Q: What does HLE17 give for Sb3Cl14Br in I4/m (constrained to the P3Cl14Br lattice)?
A: The calculated band gap is 0.72 eV.